Calculated properties

Within RPBE//r²SCAN+rVV10, the ligand transfer F* + Hacac → acac* + HF, which hands acac to a top Zn atom (originally bonded to 5 F) on ZnF2(110) (1.65 nm² cell) (remark: r2SCAN+rVV10 missed its lab check on barriers; a lower path may exist) is found to have an Ea from the adsorbed state of 0.96 eV, an apparent activation barrier relative to the separated reactants of 0.81 eV and a reverse barrier from the adsorbed products of 0.06 eV.

Within r²SCAN+rVV10, the reaction O-H* + Zr(OMe)4 → O-Zr(OMe)3* + MeOH (first ligand exchange) on hydroxylated α-Al2O3(0001), with 15.3 bridging OH per nm² (1.37 nm² cell) (remark: this method missed its lab check on barriers) is found to have an activation energy Ea measured from the adsorbed state of 0.37 eV, a transition state energy ETS referenced to the non-interacting reactants of -1.71 eV, a reverse barrier from the adsorbed products of 0.62 eV and an overall ΔE‡ including the desorption step (greatest rise from any state to any that follows it) of 0.86 eV.

Within RPBE//r²SCAN+rVV10, the reaction Cu(acac)2 → Cu(acac)* + acac* (dissociative adsorption) on bare Al(111) (1.10 nm² cell) (remark: r2SCAN+rVV10 missed its lab check on barriers; a barrierless path may exist; a higher saddle may lie on the way; crowded by its periodic images; the saddle covers only a later part of the step) is found to have an Ea (relative to the path's starting point) of 0.19 eV and a relative energy of the transition state (zero = separated reactants) of -0.87 eV.

Within rev-vdW-DF2//r²SCAN+rVV10, the reaction OH* + MeOH → OMe* + H2O (surface group's replacement) on hydroxylated hexagonal-phase La2O3 (0001) (OH coverage = 10.0 nm⁻²) (1.20 nm² cell) (remark: not checked against measurements; a higher saddle may lie on the way; the barrier may be largely the molecule's release from another site; the saddle covers only part of the step) is found to have an Ea from the adsorbed state of 0.64 eV, a relative energy of the transition state (zero = separated reactants) of -0.32 eV, a reverse barrier from the adsorbed products of 0.11 eV and an Ea,overall incl. desorption (largest energy increase from any state to a later one) of 0.87 eV.

Within r²SCAN+rVV10, the reaction Si-H + H2S → Si-SH + H2 of one molecule with one Si-H bond in a-Si:H (10% H, H12Si108 cell) (at one 1.49 Å bond picked for a low transition state, with the attacked Si bonded to 1 H and 3 Si, and the leaving H to 1 Si) (remark: barely checked against measurements; a learned potential made the glass; other bonds change too; probably about 0.2 eV too low, to judge by coupled cluster on molecules) is found to have a reaction barrier measured from the molecule's most stable state beside the bond of 1.73 eV.

Within ωB97M-V//r²SCAN+rVV10, the ligand transfer F* + TiCl4 → Cl* + TiFCl3, which hands Cl to a top Sc atom (originally bonded to 6 F) on ScF3(100) at its sixfold site (1.62 nm² cell) (remark: r2SCAN+rVV10 missed its lab check on barriers; a higher saddle may lie on the way; a lower path may exist) is found to have an Ea from the adsorbed state of 0.79 eV, an apparent activation barrier relative to the separated reactants of -0.99 eV and a reverse barrier from the adsorbed products of 0.02 eV.

Within HSE06-D3(BJ)//r²SCAN+rVV10 with a CCSD(T) cluster correction, the etch step (*Si)3Si(CH3) + HCl(g) → (*Si)2SiCl(CH3) + *SiH (HCl breaking the Si-Si back bond) on H-terminated Si(111) (one H per surface Si atom) (1.15 nm² cell) (remark: r2SCAN+rVV10 missed its lab check on barriers; a lower path may exist) is found to have an Ea (from the adsorbed state) of 2.11 eV, a transition state energy ETS referenced to the free reactants of 1.96 eV, a back-reaction barrier of 1.68 eV and an effective activation energy Ea,eff (greatest rise from any state to any later state) of 2.11 eV.

Within RPBE//r²SCAN+rVV10, the ligand transfer F* + SiCl4 → Cl* + SiFCl3, which hands Cl to a top In atom (originally bonded to 6 F; already with 1 Cl in place of as many F) on (01-12) surface of InF3 (1.17 nm² cell) (remark: r2SCAN+rVV10 missed its lab check on barriers; a lower path may exist) is found to have an Ea from the adsorbed state of 1.01 eV and an apparent activation barrier relative to the separated reactants of 1.41 eV.

Within rev-vdW-DF2//r²SCAN+rVV10, the ligand transfer F* + Ga(CH3)3 → CH3* + GaF(CH3)2, which hands CH3 to a top La atom (originally bonded to 9 F) on (0001) surface of LaF3 (1.33 nm² cell) (remark: r2SCAN+rVV10 missed its lab check on barriers; a higher saddle may lie on the way; a lower path may exist) is found to have an Ea from the adsorbed state of 1.66 eV, an apparent activation barrier relative to the separated reactants of 0.88 eV and a reverse barrier from the adsorbed products of 0.08 eV.

Within r²SCAN+rVV10, the reaction SiH3(NiPr2) → SiH3* + NiPr2* (dissociative adsorption) on uncovered Ta(110) surface (1.23 nm² cell) (remark: this method missed its lab check on barriers; a barrierless path may exist; a lower path may exist) is found to have an Ea from the adsorbed state of 0.20 eV and a relative energy of the transition state (zero = separated reactants) of -2.77 eV.

The reaction Ge-H* + AlMe3 → Ge-Me* + AlHMe2 (ligand's swap with surface hydrogen) on Ge(100)-(2×1):H, one H per surface dimer atom (1.28 nm² cell) was studied in r²SCAN+rVV10 (remark: not checked against measurements), where its Ea from the adsorbed state equals 1.01 eV, its relative energy of the transition state (zero = separated reactants) equals 0.43 eV, its reverse barrier from the adsorbed products equals 0.87 eV and its Ea,overall incl. desorption (largest energy increase from any state to a later one) equals 1.01 eV.

The reaction O-H* + O-BF2* → (O)2BF* + HF (later ligand exchange; following O-H* + BF3 → O-BF2* + HF; the grafted B is bonded to one O and one OH of the surface) on amorphous SiO2 with 4.1 OH per nm² (1.45 nm² cell) was studied in HSE06-D3(BJ)//r²SCAN+rVV10 with a ωB97M-V cluster correction (remark: r2SCAN+rVV10 missed its lab check on barriers; one patch of a glass that a learned potential made), where its activation energy equals 1.09 eV and its reverse barrier from the adsorbed products equals 0.63 eV.

Within HSE06-D3(BJ)//r²SCAN+rVV10, the reaction I* + H* → HI(g) (recombinative desorption) at facing atoms of two dimer rows (Ge-I and Ge-H) on (001)-(2×1) surface of Si, clean away from the reaction site (2.36 nm² cell) (remark: r2SCAN+rVV10 missed its lab check on barriers; a state with two lone dangling bonds may have a lower, spin-polarized form; no saddle was found) is found to have an activation energy of 2.14 eV.

Within HSE06-D3(BJ)//r²SCAN+rVV10, the reaction AsH2C(CH3)3(g) + Cl* → AsHC(CH3)3* + HCl(g) (exchange with a surface group; the molecule's H atom bonds to the surface group's Cl atom, and the rest of the molecule stays on the surface) at a surface Ga atom on otherwise clean GaAs(111)A-(2×2) (a neighbouring As bears H, 1.66 nm² cell) (remark: not checked against measurements; the barrier may be largely the molecule's release from another site) is found to have an Ea from the adsorbed state of 1.64 eV, a relative energy of the transition state (zero = separated reactants) of 0.42 eV, a reverse barrier from the adsorbed products of 0.04 eV and an Ea,overall incl. desorption (largest energy increase from any state to a later one) of 1.88 eV.

The ligand transfer F* + Al(C2H5)3 → C2H5* + AlF(C2H5)2, which hands C2H5 to a top Al atom (originally bonded to 6 F) on α-AlF3(01-12) at its sixfold-coordinated site (1.92 nm² cell) was studied in HSE06-D3(BJ)//r²SCAN+rVV10 (remark: r2SCAN+rVV10 missed its lab check on barriers; a higher saddle may lie on the way; a lower path may exist), where its Ea from the adsorbed state equals 1.31 eV, its apparent activation barrier relative to the separated reactants equals -0.54 eV and its reverse barrier from the adsorbed products equals 0.72 eV.

Within r²SCAN+rVV10, the ligand transfer F* + BBr3 → Br* + BFBr2, which hands Br to a top Zr atom (originally bonded to 5 F and 3 O) on fluorinated monoclinic ZrO2(-111), with 18.0 F per nm² (1.33 nm² cell) (remark: this method missed its lab check on barriers; a higher saddle may lie on the way; the starting site has a lower form; the surface is metastable, as it has a lower form) is found to have an Ea from the adsorbed state of 0.42 eV, an apparent activation barrier relative to the separated reactants of -0.06 eV and a reverse barrier from an intermediate of 0.24 eV.